Computed values

[r2SCAN+rVV10] methylated amorphous SiO2 (a model of SiOCH), with 2.8 Si-CH3 and 1.4 OH per nm², reaction O-H* + SiMe(NMe2)3 → O-SiMe(NMe2)2* + HNMe2 (SiMe(NMe2)3 = tris(dimethylamino)(methyl)silane), 1.45 nm² cell (remark: one patch of a glass that a learned potential made; the slab may have a lower form): atoms-in-molecules (AIM) charge of the reacting O atom at the transition state = -1.60 e, atoms-in-molecules (AIM) charge of the reacting H atom at the transition state = 0.48 e, atoms-in-molecules (AIM) charge of the reacting Si atom at the transition state = 3.11 e, atoms-in-molecules (AIM) charge of the reacting N atom at the transition state = -1.34 e